DFT results

Q: What does r²SCAN+rVV10 give for CaAu2Br8 (space group No. 97)?
A: The magnitude of the Au quadrupole coupling constant is 11.9 MHz and the highest-frequency Au NQR line is 6.14 MHz.

Task: estimate the r²SCAN+rVV10 result for CsHg2AlSe4 (space group No. 23).
Answer: magnitude of the Hg quadrupole coupling constant 597 MHz and highest-frequency Hg NQR line 298 MHz

Q: What does r2SCAN give for Mn2Au3Al3 (space group No. 193)?
A: The magnitude of the Au quadrupole coupling constant is 285 MHz and the highest-frequency Au NQR line is 150 MHz.

Q: What does r2SCAN give for CsRb3Hg2Sn2 (space group No. 6)?
A: The magnitude of the Hg quadrupole coupling constant is 567 MHz and the highest-frequency Hg NQR line is 289 MHz.

Task: estimate the r2SCAN result for Ta4Ir (space group I4/m).
Answer: magnitude of the Ir quadrupole coupling constant 435 MHz and highest-frequency Ir NQR line 218 MHz

Q: What does r2SCAN give for CoIrSi (space group No. 129)?
A: The magnitude of the Ir quadrupole coupling constant is 326 MHz and the highest-frequency Ir NQR line is 163 MHz.

Task: estimate the r²SCAN+rVV10 result for La2IrBr (space group No. 166).
Answer: magnitude of the Ir quadrupole coupling constant 308 MHz and highest-frequency Ir NQR line 154 MHz

Task: estimate the r2SCAN result for LaRu2IrB2 (space group No. 65).
Answer: magnitude of the Ir quadrupole coupling constant 396 MHz, highest-frequency Ir NQR line 198 MHz, principal component of the electric field gradient at the ruthenium site 6.65 ×10²¹ V/m², magnitude of the Ru quadrupole coupling constant 74.0 MHz and highest-frequency Ru NQR line 21.6 MHz

Task: estimate the r2SCAN result for CaLa2Y2 (space group No. 166).
Answer: magnitude of the La quadrupole coupling constant 21.5 MHz, highest-frequency La NQR line 4.61 MHz, principal component of the electric field gradient at the yttrium site 1.72 ×10²¹ V/m² and Y-site field-gradient asymmetry parameter 0.00

Task: estimate the r2SCAN result for LaAu (space group No. 62).
Answer: magnitude of the Au quadrupole coupling constant 198 MHz and highest-frequency Au NQR line 108 MHz

Q: What does r2SCAN give for HfNiRhIr (space group No. 47)?
A: The magnitude of the Ir quadrupole coupling constant is 201 MHz and the highest-frequency Ir NQR line is 115 MHz.

Q: What does r2SCAN give for LaIrGe3 (space group No. 107)?
A: The magnitude of the Ir quadrupole coupling constant is 215 MHz and the highest-frequency Ir NQR line is 108 MHz.

Q: What does r2SCAN give for Sr2AuGa3 (space group No. 187)?
A: The magnitude of the Au quadrupole coupling constant is 381 MHz and the highest-frequency Au NQR line is 191 MHz.

Task: estimate the r²SCAN+U result for NiOsF6 (space group No. 148).
Answer: magnitude of the Os quadrupole coupling constant 915 MHz and highest-frequency Os NQR line 458 MHz

Task: estimate the r2SCAN result for BaHgF4 (space group C2/c).
Answer: magnitude of the Hg quadrupole coupling constant 289 MHz and highest-frequency Hg NQR line 163 MHz

Task: estimate the r2SCAN result for SrIrTeO6 (space group P312).
Answer: magnitude of the Ir quadrupole coupling constant 608 MHz and highest-frequency Ir NQR line 309 MHz

Q: What does r2SCAN give for TiAuIn (space group P63/mmc)?
A: The magnitude of the Au quadrupole coupling constant is 146 MHz and the highest-frequency Au NQR line is 73.2 MHz.

Task: estimate the r2SCAN result for Cs2AuBrF8 (space group No. 71).
Answer: magnitude of the Au quadrupole coupling constant 197 MHz and highest-frequency Au NQR line 100 MHz

Q: What does r²SCAN+rVV10 give for La3GaO (space group C2/m)?
A: The magnitude of the O quadrupole coupling constant is 0.388 MHz and the highest-frequency O NQR line is 0.111 MHz.

Q: What does r²SCAN+rVV10 give for KHgAsSe3 (space group No. 11)?
A: The magnitude of the Hg quadrupole coupling constant is 176 MHz and the highest-frequency Hg NQR line is 95.3 MHz.

Task: estimate the r2SCAN result for Ba2AuScO4 (space group P4/mmm).
Answer: magnitude of the Au quadrupole coupling constant 705 MHz and highest-frequency Au NQR line 353 MHz

Task: estimate the r2SCAN result for MgIr4Zn2Sn (space group No. 123).
Answer: magnitude of the Ir quadrupole coupling constant 55.8 MHz and highest-frequency Ir NQR line 28.6 MHz

Q: What does r2SCAN give for CaAu2Ga (space group No. 62)?
A: The magnitude of the Au quadrupole coupling constant is 326 MHz and the highest-frequency Au NQR line is 169 MHz.

Task: estimate the r2SCAN result for Y8RuAu2 (space group No. 12).
Answer: magnitude of the Au quadrupole coupling constant 272 MHz and highest-frequency Au NQR line 141 MHz

Task: estimate the r2SCAN result for CsNa3Hg (space group No. 11).
Answer: magnitude of the Hg quadrupole coupling constant 78.3 MHz and highest-frequency Hg NQR line 40.2 MHz

Task: estimate the r2SCAN result for HfTi2Pd2 (space group No. 139).
Answer: magnitude of the Ti quadrupole coupling constant 12.7 MHz, highest-frequency Ti NQR line 2.71 MHz, principal component of the electric field gradient at the palladium site -7.03 ×10²¹ V/m², Pd-site field-gradient asymmetry parameter 0.00, magnitude of the Pd quadrupole coupling constant 112 MHz and highest-frequency Pd NQR line 33.7 MHz

Q: What does r2SCAN give for Ta8Nb2Au (space group No. 12)?
A: The magnitude of the Au quadrupole coupling constant is 320 MHz and the highest-frequency Au NQR line is 161 MHz.

Task: estimate the r2SCAN result for LaAu3Al7 (space group No. 167).
Answer: magnitude of the Au quadrupole coupling constant 92.5 MHz and highest-frequency Au NQR line 49.4 MHz

Q: What does r²SCAN+rVV10 give for Sr2LaIr (space group No. 38)?
A: The magnitude of the Ir quadrupole coupling constant is 255 MHz and the highest-frequency Ir NQR line is 130 MHz.

Task: estimate the r2SCAN result for Ba4TiIrO8 (space group No. 65).
Answer: magnitude of the Ir quadrupole coupling constant 575 MHz and highest-frequency Ir NQR line 320 MHz

Task: estimate the r2SCAN result for Sc2IrGa (space group No. 123).
Answer: magnitude of the Ir quadrupole coupling constant 102 MHz and highest-frequency Ir NQR line 51.1 MHz

Q: What does r2SCAN give for CuAuF4 (space group No. 140)?
A: The magnitude of the Au quadrupole coupling constant is 220 MHz and the highest-frequency Au NQR line is 114 MHz.